We ran r²SCAN+rVV10 on Ca4YO(BO3)3 in Cm and found that its magnetic moment per atom is 0.0 μB/atom.
When Zn2Te3O8 in C2/c is calculated with AMSET without the carriers' screening of phonons (r²SCAN's bands fitted to HSE06's, with spin-orbit coupling), the AMSET-calculated electron mobility μe at 900 K is 1 cm² V⁻¹ s⁻¹, the n-type PF_max at 900 K calculated with AMSET is 2.1 μW/(cm K²), the Seebeck coefficient calculated with AMSET at 900 K and an electron concentration of 10¹⁹ cm⁻³ is -526 μV/K, the zT_max (n-type, 900 K, assumed κ_lat) is 0.18, the AMSET-calculated n-type mobility at 900 K along the axis with the second-highest mobility is 0.0 cm² V⁻¹ s⁻¹ and the Fröhlich scattering rate for electrons in the pristine material at 900 K is 1089.9 per ps.
We ran Boltzmann equation in r²SCAN on RbSbTeO6 in Imma (temperature: 300) and found that its average lattice thermal conductivity at room temperature (r2SCAN) is 3.1 W m⁻¹ K⁻¹, its minimum over directions of the lattice thermal conductivity κl at room temperature from r2SCAN Boltzmann transport is 2.89 W m⁻¹ K⁻¹, its anisotropy factor κ_lat(max)/κ_lat(min) at room temperature from the BTE with the r2SCAN meta-GGA is 1.19, its average phonon linewidth-to-frequency ratio at room temperature from the Boltzmann transport equation with r2SCAN is 2.65 % and its coherence fraction κC/(κP + κC) at room temperature from r2SCAN BTE calculations is 13.80 %.
We ran r²SCAN on Sr2BiVO6 in Cmc2_1 and found that its crystal density is 5.33 g/cc, its energy relative to competing phases is -2 meV/atom and its E_coh is 5.42 eV/atom.
We ran at 0 K, r²SCAN+rVV10 on half-Heusler TiPtSn in F-43m and found that its largest linear electro-optic coefficient at constant strain is 1.56 pm/V, its maximum n³r (clamped) is 120.1 pm/V and its best-direction ratio of clamped n³r to the dielectric constant along the field is 5.08 pm/V.
We ran r²SCAN+rVV10 on IrGeAs in P2_1/c and found that its shear modulus is 114 GPa and its Young's modulus E is 281 GPa.
We ran ensemble Monte Carlo (on r²SCAN's valleys corrected by HSE06) on KMgAs in P4/nmm and found that its drop in electron drift velocity from its peak to its value at twice the peak field is 30 %, its electron peak velocity v_peak is 1.38 10⁷ cm/s, its electric field to reach 90% of the maximum electron drift velocity is 38 kV/cm, its longitudinal electron mobility (∥ E, Monte Carlo) is 380 cm² V⁻¹ s⁻¹, its electric field at peak electron drift velocity is 49 kV/cm and its average energy per electron in an electric field of 100 kV/cm is 0.714 eV.
We ran r²SCAN+rVV10 on Ag2HgSiTeS3 in Cm and found that its magnetic moment per atom is 0.0 μB/atom.
When Cd2ZnO3 in Imm2 is calculated with HSE, the calculated smallest valence-to-conduction band separation at the same k-point is 1.26 eV and the calculated electronic band gap Eg with SOC included is 1.25 eV.
When GaAlSe2 in P-6m2 is calculated with r²SCAN+rVV10, the crystal density is 4.27 g/cc, the energy relative to competing phases is 44 meV/atom and the E_coh is 3.79 eV/atom.
We ran r²SCAN+rVV10 on LiIn4AlSe8 in P-42m and found that its formation energy per atom is -0.8 eV/atom.
When K2Sn2O3 in I2_13 is calculated with r²SCAN+rVV10, the formation energy per atom is -1.6 eV/atom.